As1 In3 P2 (space group Pmm2, no. 25)
functional: GFN1-xTB (tight binding)
Voigt–Reuss–Hill shear modulus: 19.57 GPa
VRH-averaged elastic modulus E: 53.16 GPa
polycrystalline Poisson's ratio ν (Hill average): 0.358
Vickers hardness (empirical model): 2.955 GPa
v_L (polycrystal): 4.239 km s⁻¹
polycrystalline shear wave velocity: 1.993 km s⁻¹

Ga1 Li2 O4 Rh1 (space group P3̄m1, no. 164)
functional: GW (G₀W₀@PBE)
computed bandgap: 1.60 eV

K2SnCl6 (space group Fm-3m), +2.4% uniaxial strain along [110]
functional: DFT-HSE06
computed lowest direct bandgap: 3.607 eV

GaAlB2N4 (space group Cm), Cm order with 46% unlike pairs
functional: DFT-PBE
computed bandgap: 3.92 eV